First-principles data

r²SCAN gives an O atom (bonded to 1 In and 2 Ga; 3.55 Å from the defect) at interstitial H (charge -1; as H on metal; nearest metals Ga at 1.6 Å, Ga at 1.6 Å, Ga at 2.5 Å, Ga at 3.1 Å and Ga at 3.3 Å) in non-crystalline In–Ga–Zn oxide with [In]:[Ga]:[Zn] = 1:4:1 (remark: such values missed their lab check; a learned potential made the glass; usually not the lowest form at this charge; includes a lasting rearrangement of the glass) an oxygen-17 quadrupolar coupling C_Q of 5.48 MHz and a quadrupole asymmetry parameter η of 0.55.

HSE06 on r2SCAN geometries predicts that an O atom (bonded to 1 Ga and 3 Zn; 3.99 Å from the defect) at interstitial H (charge +1; as a hydroxyl; nearest metals Zn at 2.4 Å, Ga at 2.4 Å, Zn at 2.5 Å, Zn at 2.7 Å and Ga at 2.9 Å) in amorphous Ga-Zn-O with Ga:Zn = 1:2 (remark: such values missed their lab check; a learned potential made the glass) has an oxygen-17 quadrupolar coupling C_Q of 1.89 MHz.

HSE06 on r2SCAN geometries predicts that an O atom (bonded to 3 Ga; 3.47 Å from the defect) at interstitial H (charge -1; as a hydroxyl; nearest metals Ga at 2.3 Å, Zn at 2.4 Å, Zn at 2.6 Å, Zn at 2.7 Å and Zn at 2.9 Å) in amorphous Ga-Zn oxide (Ga:Zn = 1:1) (remark: such values missed their lab check; a learned potential made the glass; metals trap two of the electrons) has an oxygen-17 quadrupolar coupling C_Q of 5.56 MHz.

LAK on r2SCAN geometries gives an O atom (bonded to 3 Ga; 3.43 Å from the defect) at an O vacancy with one H 2.5 Å away (charge -1; as H on metal; the missing O was bonded to 2 Ga and 2 Zn; the metals nearest to the vacant site are Zn at 1.6 Å, Ga at 2.1 Å, Ga at 2.2 Å, Zn at 2.4 Å and Ga at 3.6 Å) in amorphous Ga-Zn-O with Ga:Zn = 2:1 (remark: such values missed their lab check; a learned potential made the glass; metals trap two of the electrons) an oxygen-17 quadrupolar coupling C_Q of 6.19 MHz.

LAK on r2SCAN geometries gives an O atom (bonded to 3 In; to 4 In without the defect; 3.20 Å from the defect) at an O vacancy with one H 2.3 Å away (charge -1; as H on metal; the missing O was bonded to 1 In and 2 Zn; the metals nearest to the vacant site are Zn at 1.5 Å, Zn at 1.6 Å, In at 1.8 Å, In at 3.0 Å and In at 3.7 Å) in amorphous In-Zn oxide (In:Zn = 5:1) (remark: such values missed their lab check; a learned potential made the glass; it may ionize in a larger cell; metals trap two of the electrons, and in HSE06 such forms are almost never as stable as charge +1) an oxygen-17 quadrupolar coupling C_Q of 4.15 MHz.

r²SCAN gives an O atom (bonded to 3 In; 2.44 Å from the defect) at an O vacancy (charge +2; the missing O was bonded to 2 In and 1 Ga; nearest metals Ga at 1.9 Å, In at 2.5 Å, In at 2.8 Å, In at 3.2 Å and In at 3.6 Å) in amorphous In-Ga-O with In:Ga = 2:1 (remark: such values missed their lab check; a learned potential made the glass; includes a lasting rearrangement of the glass) an oxygen-17 quadrupolar coupling C_Q of 3.12 MHz and a quadrupole asymmetry parameter η of 0.70.

HSE06 on r2SCAN geometries gives an O atom (bonded to 1 In and 3 Zn; 3.31 Å from the defect) at an O vacancy holding one H (charge +1; as H on metal; the missing O was bonded to 1 In and 3 Zn; nearest metals Zn at 1.8 Å, In at 2.1 Å, Zn at 2.5 Å, Zn at 2.6 Å and Zn at 2.9 Å) in amorphous In-Zn-O with In:Zn = 1:3 (remark: such values missed their lab check; a learned potential made the glass) an oxygen-17 quadrupolar coupling C_Q of -0.98 MHz.

LAK on r2SCAN geometries gives an O atom (bonded to 3 In and 1 Ga at 2.00 to 2.37 Å) in non-crystalline In–Ga–Zn oxide with [In]:[Ga]:[Zn] = 2:1:2 (defect-free, quenched sample 7) (remark: such values missed their lab check; a learned potential made the glass) an oxygen-17 quadrupolar coupling C_Q of 3.88 MHz.

HSE06 on r2SCAN geometries predicts that an O atom (bonded to 3 In; 2.65 Å from the defect) at an O vacancy with one H 2.7 Å away (charge -1; as H on metal; the missing O was bonded to 4 In; the metals nearest to the vacant site are In at 1.9 Å, In at 2.3 Å, In at 2.6 Å, In at 2.7 Å and In at 2.8 Å) in amorphous In-Ga-Zn oxide (In:Ga:Zn = 3:1:1) (remark: such values missed their lab check; a learned potential made the glass; it may ionize in a larger cell; metals trap two of the electrons, and in HSE06 such forms are almost never as stable as charge +1) has an oxygen-17 quadrupolar coupling C_Q of -5.90 MHz.

r²SCAN gives an O atom (bonded to 1 In and 2 Ga; 3.60 Å from the defect) at an O vacancy (charge 0; the missing O was bonded to 2 In and 2 Ga; nearest metals In at 1.8 Å, Ga at 2.1 Å, Ga at 2.1 Å, In at 2.6 Å and Ga at 3.3 Å) in amorphous In-Ga-O with In:Ga = 1:2 (remark: such values missed their lab check; a learned potential made the glass) an oxygen-17 quadrupolar coupling C_Q of 5.04 MHz and a quadrupole asymmetry parameter η of 0.50.

HSE06 on r2SCAN geometries predicts that an O atom (bonded to 2 Ga and 1 Zn; 3.03 Å from the defect) at interstitial H (charge +1; as a hydroxyl; nearest metals Ga at 2.4 Å, Zn at 2.5 Å, Zn at 2.5 Å, Ga at 2.6 Å and Ga at 2.8 Å) in amorphous Ga-Zn-O with Ga:Zn = 5:1 (remark: such values missed their lab check; a learned potential made the glass) has an oxygen-17 quadrupolar coupling C_Q of 5.99 MHz.

r²SCAN gives an O atom (bonded to 2 Ga and 1 Zn; 3.37 Å from the defect) at an O vacancy (charge +2; the missing O was bonded to 1 Ga and 2 Zn; nearest metals Zn at 2.2 Å, Ga at 2.7 Å, Zn at 2.8 Å, Zn at 3.0 Å and Ga at 3.5 Å) in a-InGaZnO4 (cooling rate 3 K/ps) (remark: such values missed their lab check; a learned potential made the glass; includes a lasting rearrangement of the glass) an oxygen-17 quadrupolar coupling C_Q of 3.73 MHz and a quadrupole asymmetry parameter η of 0.38.

LAK on r2SCAN geometries predicts that an O atom (bonded to 1 In and 2 Ga at 1.88 to 2.08 Å) in amorphous In-Ga-O with In:Ga = 1:5 (defect-free, quenched sample 8) (remark: such values missed their lab check; a learned potential made the glass) has an oxygen-17 quadrupolar coupling C_Q of 5.85 MHz.

LAK on r2SCAN geometries gives an O atom (bonded to 3 In and 1 Zn; 3.28 Å from the defect) at an O vacancy (charge 0; the missing O was bonded to 2 In, 1 Ga and 1 Zn; nearest metals In at 2.3 Å, In at 2.4 Å, Zn at 2.5 Å, Ga at 3.0 Å and Zn at 3.2 Å) in non-crystalline In–Ga–Zn oxide with [In]:[Ga]:[Zn] = 2:1:3 (remark: such values missed their lab check; a learned potential made the glass) an oxygen-17 quadrupolar coupling C_Q of 2.57 MHz.

LAK on r2SCAN geometries gives an O atom (bonded to 1 Ga and 2 Zn at 1.79 to 2.01 Å) in non-crystalline In–Ga–Zn oxide with [In]:[Ga]:[Zn] = 2:3:1 (defect-free, quenched sample 8) (remark: such values missed their lab check; a learned potential made the glass) an oxygen-17 quadrupolar coupling C_Q of 4.63 MHz.

r²SCAN gives an O atom (bonded to 2 In and 1 Ga; 2.89 Å from the defect) at an O vacancy holding one H (charge -1; as H on metal; the missing O was bonded to 1 In and 2 Ga; nearest metals Ga at 1.8 Å, In at 2.4 Å, Ga at 2.8 Å, In at 3.4 Å and Ga at 3.5 Å) in non-crystalline In–Ga–Zn oxide with [In]:[Ga]:[Zn] = 3:2:1 (remark: such values missed their lab check; a learned potential made the glass; it may ionize in a larger cell; metals trap two of the electrons, and in HSE06 such forms are almost never as stable as charge +1) an oxygen-17 quadrupolar coupling C_Q of 5.78 MHz and a quadrupole asymmetry parameter η of 0.17.

LAK on r2SCAN geometries gives an O atom (bonded to 4 Zn; 3.94 Å from the defect) at interstitial H (charge -1; as a hydroxyl; nearest metals Zn at 2.5 Å, Zn at 2.6 Å, Ga at 2.6 Å, Zn at 2.7 Å and Zn at 3.0 Å) in non-crystalline In–Ga–Zn oxide with [In]:[Ga]:[Zn] = 5:1:6 (remark: such values missed their lab check; a learned potential made the glass; it may ionize in a larger cell; metals trap two of the electrons, and in HSE06 such forms are almost never as stable as charge +1; includes a lasting rearrangement of the glass) an oxygen-17 quadrupolar coupling C_Q of -1.97 MHz.

LAK on r2SCAN geometries gives an O atom (bonded to 3 In and 1 Zn; 3.62 Å from the defect) at an O vacancy holding one H (charge +1; as H on metal; the missing O was bonded to 1 In and 2 Zn; nearest metals Zn at 1.9 Å, In at 1.9 Å, Zn at 2.4 Å, In at 3.4 Å and In at 3.5 Å) in amorphous In-Zn oxide (In:Zn = 2:1) (remark: such values missed their lab check; a learned potential made the glass; the sign means little, as η is near 1) an oxygen-17 quadrupolar coupling C_Q of -0.96 MHz.

LAK on r2SCAN geometries predicts that an O atom (bonded to 1 In, 1 Ga and 2 Zn; 3.68 Å from the defect) at an O vacancy (charge 0; the missing O was bonded to 1 Ga and 2 Zn; nearest metals Ga at 1.5 Å, Zn at 1.7 Å, Zn at 2.2 Å, Zn at 3.1 Å and Zn at 3.2 Å) in amorphous In-Ga-Zn oxide (In:Ga:Zn = 1:1:4) (remark: such values missed their lab check; a learned potential made the glass) has an oxygen-17 quadrupolar coupling C_Q of 2.58 MHz.

LAK on r2SCAN geometries gives an O atom (neighbours In at 2.05 Å (which has 5 O), In at 2.15 Å (6 O), In at 2.22 Å (6 O); 2.71 Å from the defect) at interstitial H (charge -1; as H on metal; nearest metals In at 1.8 Å, Zn at 2.2 Å, In at 2.8 Å, In at 3.2 Å and In at 3.2 Å) in amorphous In-Ga-Zn oxide (In:Ga:Zn = 10:1:1) (remark: such values missed their lab check; a learned potential made the glass; usually not the lowest form at this charge; includes a lasting rearrangement of the glass) an oxygen-17 quadrupolar coupling C_Q of 4.88 MHz and a quadrupole asymmetry parameter η of 0.82.

r2SCAN with semicore states gives an O atom (bonded to 2 In and 2 Ga at 1.84 to 2.53 Å) in amorphous In-Ga oxide (In:Ga = 1:1) (defect-free, quenched sample 7) (remark: such values missed their lab check; a learned potential made the glass) an oxygen-17 quadrupolar coupling C_Q of -3.68 MHz.

HSE06 on r2SCAN geometries gives an O atom (bonded to 1 In, 1 Ga and 2 Zn; 2.40 Å from the defect) at an O vacancy holding one H (charge -1; as H on metal; the missing O was bonded to 1 Ga and 2 Zn; nearest metals Zn at 1.6 Å, Ga at 1.6 Å, Zn at 2.6 Å, Zn at 2.7 Å and Zn at 3.4 Å) in non-crystalline In–Ga–Zn oxide with [In]:[Ga]:[Zn] = 2:1:1 (remark: such values missed their lab check; a learned potential made the glass; it may ionize in a larger cell; metals trap two of the electrons, and in HSE06 such forms are almost never as stable as charge +1) an oxygen-17 quadrupolar coupling C_Q of -2.86 MHz.

r²SCAN gives an O atom (bonded to 3 Ga; 2.92 Å from the defect) at an O vacancy (charge +2; the missing O was bonded to 1 In and 3 Ga; nearest metals In at 2.0 Å, Ga at 2.3 Å, Ga at 2.3 Å, Ga at 2.6 Å and Ga at 3.4 Å) in non-crystalline In–Ga–Zn oxide with [In]:[Ga]:[Zn] = 1:2:1 (remark: such values missed their lab check; a learned potential made the glass; includes a lasting rearrangement of the glass) an oxygen-17 quadrupolar coupling C_Q of 5.86 MHz and a quadrupole asymmetry parameter η of 0.23.

r2SCAN with semicore states predicts that an O atom (bonded to 3 In and 1 Zn at 1.89 to 2.23 Å) in amorphous In-Zn oxide (In:Zn = 1:1) (defect-free, quenched sample 5) (remark: such values missed their lab check; a learned potential made the glass) has an oxygen-17 quadrupolar coupling C_Q of -2.26 MHz.

r2SCAN with semicore states gives an O atom (bonded to 1 In, 1 Ga and 2 Zn at 1.83 to 2.22 Å) in non-crystalline In–Ga–Zn oxide with [In]:[Ga]:[Zn] = 1:3:2 (defect-free, quenched sample 6) (remark: such values missed their lab check; a learned potential made the glass) an oxygen-17 quadrupolar coupling C_Q of -4.22 MHz.

r²SCAN gives an O atom (bonded to 4 In; to 3 In without the defect; 3.79 Å from the defect) at interstitial H (charge -1; as a hydroxyl; nearest metals Zn at 2.5 Å, In at 2.5 Å, In at 2.7 Å, In at 2.8 Å and In at 3.0 Å) in non-crystalline In–Ga–Zn oxide with [In]:[Ga]:[Zn] = 4:1:1 (remark: such values missed their lab check; a learned potential made the glass; metals trap two of the electrons, and in HSE06 such forms are almost never as stable as charge +1; includes a lasting rearrangement of the glass) an oxygen-17 quadrupolar coupling C_Q of -2.46 MHz and a quadrupole asymmetry parameter η of 0.77.

LAK on r2SCAN geometries predicts that an O atom (bonded to 4 Zn at 1.95 to 2.06 Å) (the higher in coupling of 2 such) in amorphous Ga-Zn-O with Ga:Zn = 1:5 (defect-free, quenched sample 6) (remark: such values missed their lab check; a learned potential made the glass) has an oxygen-17 quadrupolar coupling C_Q of 2.53 MHz.

r²SCAN gives an O atom (bonded to 4 Zn; to 1 In and 2 Zn without the defect; 2.80 Å from the defect) at interstitial H (charge -1; as a hydroxyl; nearest metals Zn at 2.2 Å, Zn at 2.4 Å, Zn at 2.5 Å, In at 2.7 Å and In at 2.7 Å) in amorphous In-Zn oxide (In:Zn = 1:2) (remark: such values missed their lab check; a learned potential made the glass; metals trap two of the electrons, and in HSE06 such forms are almost never as stable as charge +1; includes a lasting rearrangement of the glass) an oxygen-17 quadrupolar coupling C_Q of 2.55 MHz and a quadrupole asymmetry parameter η of 0.53.

LAK on r2SCAN geometries gives an O atom (bonded to 3 In and 1 Ga at 1.90 to 2.34 Å) in amorphous In-Ga-O with In:Ga = 3:1 (defect-free, quenched sample 8) (remark: such values missed their lab check; a learned potential made the glass) an oxygen-17 quadrupolar coupling C_Q of -2.61 MHz.

r²SCAN predicts that an O atom (bonded to 4 Zn; 3.73 Å from the defect) at interstitial H (charge -1; as H on metal; nearest metals In at 1.8 Å, Zn at 2.7 Å, In at 2.8 Å, Zn at 2.9 Å and Zn at 2.9 Å) in amorphous In-Zn oxide (In:Zn = 1:5) (remark: such values missed their lab check; a learned potential made the glass; usually not the lowest form at this charge; includes a lasting rearrangement of the glass) has an oxygen-17 quadrupolar coupling C_Q of 2.17 MHz and a quadrupole asymmetry parameter η of 0.71.

r²SCAN predicts that an O atom (bonded to 1 In, 1 Ga and 2 Zn; 3.54 Å from the defect) at interstitial H (charge -1; as a hydroxyl; nearest metals Ga at 2.5 Å, Zn at 2.5 Å, In at 3.0 Å, In at 3.0 Å and Ga at 3.0 Å) in amorphous In-Ga-Zn oxide (In:Ga:Zn = 1:3:6) (remark: such values missed their lab check; a learned potential made the glass; it may ionize in a larger cell; metals trap two of the electrons, and in HSE06 such forms are almost never as stable as charge +1; the sign means little, as η is near 1) has an oxygen-17 quadrupolar coupling C_Q of 4.53 MHz and a quadrupole asymmetry parameter η of 0.93.